First-principles data

| Compound | Symmetry | Method | Result |
|---|---|---|---|
| TiRhCuZn intermetallic | F4̄3m | DFT (r2SCAN) | titanium 3d density of states at the Fermi energy per eV per titanium atom 1.46; rhodium 4d density of states at the Fermi energy per eV per rhodium atom 0.69; copper 3d density of states at the Fermi energy per eV per copper atom 0.23; zinc 3d density of states at the Fermi energy per eV per zinc atom 0.013 |
| ordered AgIn₀.₅Ga₀.₅ | R3m | DFT (r2SCAN) | silver 4d density of states at the Fermi energy per eV per silver atom 0.062; indium 5s density of states at the Fermi energy per eV per indium atom 0.12; indium 5p density of states at the Fermi energy per eV per indium atom 0.36; gallium 4s density of states at the Fermi energy per eV per gallium atom 0.14; gallium 4p density of states at the Fermi energy per eV per gallium atom 0.35 |
| scandium palladium germanide Sc₆Pd₅Ge | Immm | DFT (r2SCAN) | scandium 3d density of states at the Fermi energy per eV per scandium atom 0.65; palladium 4d density of states at the Fermi energy per eV per palladium atom 0.20; germanium 4s density of states at the Fermi energy per eV per germanium atom 0.023; germanium 4p density of states at the Fermi energy per eV per germanium atom 0.38 |
| SrMgSn2 | Pnma | DFT (r2SCAN) | strontium 4d density of states at the Fermi energy per eV per strontium atom 0.18; tin 5s density of states at the Fermi energy per eV per tin atom 0.053; tin 5p density of states at the Fermi energy per eV per tin atom 0.21 |
| CaSc₄Zn₅ intermetallic | P4/mmm | DFT (r2SCAN) | calcium 3d density of states at the Fermi energy per eV per calcium atom 0.53; scandium 3d density of states at the Fermi energy per eV per scandium atom 1.17; zinc 3d density of states at the Fermi energy per eV per zinc atom 0.016 |
| calcium copper tantalum oxide Ca₂CuTaO₆ | P2₁/m | DFT (r2SCAN) | calcium 3d density of states at the Fermi energy per eV per calcium atom 0.003; copper 3d density of states at the Fermi energy per eV per copper atom 0.17; tantalum 5d density of states at the Fermi energy per eV per tantalum atom 0.004; oxygen 2p density of states at the Fermi energy per eV per oxygen atom 0.057 |
| Y3Mg3Rh2Ga | P-62m | DFT (r2SCAN) | yttrium 4d density of states at the Fermi energy per eV per yttrium atom 0.80; rhodium 4d density of states at the Fermi energy per eV per rhodium atom 0.30; gallium 4s density of states at the Fermi energy per eV per gallium atom 0.017; gallium 4p density of states at the Fermi energy per eV per gallium atom 0.76 |
| yttrium bismuth sulfide Y₅Bi₃S | P6₃/mcm | r2SCAN+rVV10 | yttrium 4d density of states at the Fermi energy per eV per yttrium atom 0.86; bismuth 6s density of states at the Fermi energy per eV per bismuth atom 0.007; bismuth 6p density of states at the Fermi energy per eV per bismuth atom 0.084; sulfur 3p density of states at the Fermi energy per eV per sulfur atom 0.040 |
| barium magnesium platinum antimonide Ba₂MgPt₄Sb₃ | P4̄m2 | DFT (r2SCAN) | barium 5d density of states at the Fermi energy per eV per barium atom 0.47; platinum 5d density of states at the Fermi energy per eV per platinum atom 0.33; antimony 5s density of states at the Fermi energy per eV per antimony atom 0.038; antimony 5p density of states at the Fermi energy per eV per antimony atom 0.46 |
| strontium bismuth fluoride Sr₃Bi₂F | Pnma | r2SCAN+rVV10 | strontium 4d density of states at the Fermi energy per eV per strontium atom 0.11; bismuth 6s density of states at the Fermi energy per eV per bismuth atom 0.005; bismuth 6p density of states at the Fermi energy per eV per bismuth atom 0.44; fluorine 2p density of states at the Fermi energy per eV per fluorine atom 0.003 |
| Ca3Si | Pnma | DFT (r2SCAN) | calcium 3d density of states at the Fermi energy per eV per calcium atom 0.18; silicon 3p density of states at the Fermi energy per eV per silicon atom 0.13 |
| VCr₃Pt₁₂ intermetallic | P4/mmm | DFT (r2SCAN) | vanadium 3d density of states at the Fermi energy per eV per vanadium atom 1.31; chromium 3d density of states at the Fermi energy per eV per chromium atom 1.45; platinum 5d density of states at the Fermi energy per eV per platinum atom 1.04 |